tetragonal Hf2ZrTiO8 [I-42m], uniaxially strained by +1.6% along [100]
functional: GGA-PBE
unit cell dimension c: 10.53 Å
calculated density: 7.681 g cm⁻³
mean nearest-neighbour (NN) spacing: 1.983 Å
min. Hf–1NN distance: 2.047 Å
maximum distance from Hf to its first-shell neighbors: 2.061 Å
average transverse strain: -0.369 %

hexagonal Ga2AlN3 [P6_3mc], (10-10) biaxial strain, ε = -1%
functional: GGA-PBEsol
unit cell dimension c: 15.22 Å
calculated density: 5.285 g cm⁻³
mean nearest-neighbour (NN) spacing: 1.909 Å
min. Al–1NN distance: 1.886 Å
maximum distance from Al to its first-shell neighbors: 1.908 Å
εzz (z normal to the (10-10) plane): 0.646 %

GeSi3 [P-4m2], +1.2% biaxial strain in the (100) plane
functional: GGA-PBEsol
unit cell dimension c: 5.542 Å
calculated density: 3.103 g cm⁻³
mean nearest-neighbour (NN) spacing: 2.377 Å
min. Ge–1NN distance: 2.399 Å
maximum distance from Ge to its first-shell neighbors: 2.412 Å
εzz (z normal to the (100) plane): -0.552 %

orthorhombic HfSiO4 [Cmmm], at 3 GPa
functional: GGA-PBEsol
unit cell dimension c: 2.947 Å
calculated density: 7.398 g cm⁻³
mean nearest-neighbour (NN) spacing: 1.848 Å
lab value: HfSiO4 (phase not stated) at ambient pressure: density 6.97 g/cm³

rhombohedral Ti2TaNbCo8 [R3m], uniaxially strained by +1.5% along [11-20]
functional: GGA-PBEsol
unit cell dimension c: 22.75 Å
calculated density: 9.681 g cm⁻³
mean nearest-neighbour (NN) spacing: 2.429 Å
min. Co–1NN distance: 2.309 Å
maximum distance from Co to its first-shell neighbors: 2.826 Å
average transverse strain: -0.393 %

rhombohedral Pt3NiAl4 [R3], uniaxially strained by -1.5% along [11-20]
functional: GGA-PBE
unit cell dimension c: 8.444 Å
calculated density: 10.96 g cm⁻³
mean nearest-neighbour (NN) spacing: 2.531 Å
min. Pt–1NN distance: 2.514 Å
maximum distance from Pt to its first-shell neighbors: 3.054 Å
average transverse strain: 0.497 %

hexagonal Pd2Ge [P-62m], (10-10) biaxial strain, ε = +1.5%
functional: GGA-PBEsol
unit cell dimension c: 3.494 Å
calculated density: 10.60 g cm⁻³
mean nearest-neighbour (NN) spacing: 2.513 Å
min. Ge–1NN distance: 2.456 Å
maximum distance from Ge to its first-shell neighbors: 2.752 Å
εzz (z normal to the (10-10) plane): -1.870 %
lab value: unstrained Pd2Ge (Fe2P type, P-62m): density 10.69 g/cm³ (X-ray density); unstrained Pd2Ge (Fe2P type, P-62m): a = 6.673, c = 3.386 Å

tetragonal VNbO4 [I-4m2], (100) biaxial strain, ε = +0.5%
functional: GGA-PBEsol
unit cell dimension c: 9.683 Å
calculated density: 4.787 g cm⁻³
mean nearest-neighbour (NN) spacing: 1.969 Å
min. O–1NN distance: 1.963 Å
maximum distance from O to its first-shell neighbors: 2.029 Å
εzz (z normal to the (100) plane): -0.461 %

TiAl [P4/nmm], -1.5% uniaxial strain along [100]
functional: r²SCAN
unit cell dimension c: 8.217 Å
calculated density: 3.834 g cm⁻³
mean nearest-neighbour (NN) spacing: 2.789 Å
min. Al–1NN distance: 2.789 Å
maximum distance from Al to its first-shell neighbors: 2.840 Å
average transverse strain: 0.395 %
lab value: unstrained TiAl (L1_0, P4/mmm): density 3.89 g/cm³

rhombohedral Mg4CePtAg2 [R-3m], uniaxially strained by -1% along [11-20]
functional: GGA-PBEsol
unit cell dimension c: 26.36 Å
calculated density: 6.595 g cm⁻³
mean nearest-neighbour (NN) spacing: 2.729 Å
min. Pt–1NN distance: 2.556 Å
maximum distance from Pt to its first-shell neighbors: 2.792 Å
average transverse strain: 0.407 %

B11 TiCu, (100) biaxial strain, ε = -0.5%
functional: GGA-PBEsol
unit cell dimension c: 5.814 Å
calculated density: 6.693 g cm⁻³
mean nearest-neighbour (NN) spacing: 2.567 Å
min. Ti–1NN distance: 2.605 Å
maximum distance from Ti to its first-shell neighbors: 3.108 Å
εzz (z normal to the (100) plane): 0.626 %
lab value: unstrained TiCu (amorphous): density 6.25 g/cm³; unstrained TiCu (γ, B11, P4/nmm): a = 3.12, c = 5.9 Å

tetragonal InAlPSb [P-4m2], uniaxially strained by -2% along [100]
functional: GGA-PBEsol
unit cell dimension c: 12.14 Å
calculated density: 4.564 g cm⁻³
mean nearest-neighbour (NN) spacing: 2.531 Å
min. Al–1NN distance: 2.438 Å
maximum distance from Al to its first-shell neighbors: 2.630 Å
average transverse strain: 0.569 %

rhombohedral Co3Ir2Si10 [R-3m], (010) biaxial strain, ε = -0.8%
functional: GGA-PBEsol
unit cell dimension c: 47.69 Å
calculated density: 6.931 g cm⁻³
mean nearest-neighbour (NN) spacing: 2.291 Å
min. Ir–1NN distance: 2.410 Å
maximum distance from Ir to its first-shell neighbors: 2.505 Å
εzz (z normal to the (010) plane): 0.863 %

MnFe2Si [R-3m], +1.5% biaxial strain in the (11-20) plane
functional: GGA-PBE
remark: doubtful
unit cell dimension c: 9.843 Å
calculated density: 7.257 g cm⁻³
mean nearest-neighbour (NN) spacing: 2.410 Å
min. Mn–1NN distance: 2.429 Å
maximum distance from Mn to its first-shell neighbors: 2.461 Å
εzz (z normal to the (11-20) plane): -0.965 %

tetragonal Ni9Sn2Sb [I4/mmm], uniaxially strained by +1.5% along [100]
functional: GGA-PBE
unit cell dimension c: 21.45 Å
calculated density: 9.396 g cm⁻³
mean nearest-neighbour (NN) spacing: 2.600 Å
min. Sn–1NN distance: 2.613 Å
maximum distance from Sn to its first-shell neighbors: 2.704 Å
average transverse strain: -0.548 %

CaCoO2 [P4/mmm], -1.6% uniaxial strain along [100]
functional: GGA-PBE
unit cell dimension c: 3.245 Å
calculated density: 4.635 g cm⁻³
mean nearest-neighbour (NN) spacing: 2.041 Å
min. Ca–1NN distance: 2.482 Å
maximum distance from Ca to its first-shell neighbors: 2.518 Å
average transverse strain: 0.561 %

hexagonal Pd2CuPb [P-6m2], at 4 GPa
functional: r²SCAN
remark: doubtful
unit cell dimension c: 16.27 Å

trigonal Sn2GeTe3 [P-3m1], (10-10) biaxial strain, ε = +0.8%
functional: GGA-PBEsol
unit cell dimension c: 10.75 Å
calculated density: 6.541 g cm⁻³
mean nearest-neighbour (NN) spacing: 3.055 Å
min. Te–1NN distance: 2.981 Å
maximum distance from Te to its first-shell neighbors: 3.137 Å
εzz (z normal to the (10-10) plane): -0.633 %

hexagonal NbMn2 [P6_3/mmc], uniaxially strained by -1.5% along [11-20]
functional: GGA-PBE
unit cell dimension c: 7.919 Å
calculated density: 8.563 g cm⁻³
mean nearest-neighbour (NN) spacing: 2.493 Å
min. Mn–1NN distance: 2.297 Å
maximum distance from Mn to its first-shell neighbors: 2.473 Å
average transverse strain: 0.542 %
lab value: unstrained NbMn2 (MgZn2 type (C14), P63/mmc): a = 4.87, c = 7.96 Å

tetragonal Al5P2As3 [I-4m2], uniaxially strained by +2% along [100]
functional: GGA-PBEsol
unit cell dimension c: 27.67 Å
calculated density: 3.168 g cm⁻³
mean nearest-neighbour (NN) spacing: 2.416 Å
min. P–1NN distance: 2.389 Å
maximum distance from P to its first-shell neighbors: 2.405 Å
average transverse strain: -0.532 %

tetragonal YSc4N5 [I4/m], (110) biaxial strain, ε = -2%
functional: GGA-PBEsol
unit cell dimension c: 4.475 Å
calculated density: 4.909 g cm⁻³
mean nearest-neighbour (NN) spacing: 2.195 Å
min. Sc–1NN distance: 2.169 Å
maximum distance from Sc to its first-shell neighbors: 2.301 Å
εzz (z normal to the (110) plane): 1.068 %

trigonal InGa2Bi3 [P3m1], (10-10) biaxial strain, ε = +1.5%
functional: GGA-PBE
unit cell dimension c: 11.63 Å
calculated density: 6.724 g cm⁻³
mean nearest-neighbour (NN) spacing: 2.838 Å
min. Bi–1NN distance: 2.815 Å
maximum distance from Bi to its first-shell neighbors: 2.982 Å
εzz (z normal to the (10-10) plane): -1.275 %

tetragonal MnFeCo6 [P4/mmm]
functional: GGA-PBE
remark: doubtful
unit cell dimension c: 7.059 Å

NbF5 [I4/m]
functional: r²SCAN+D3(BJ)
unit cell dimension c: 4.057 Å
calculated density: 3.800 g cm⁻³
mean nearest-neighbour (NN) spacing: 1.890 Å
lab value: NbF5 (monoclinic, C2/m): density 3.54 g/cm³ (single crystal)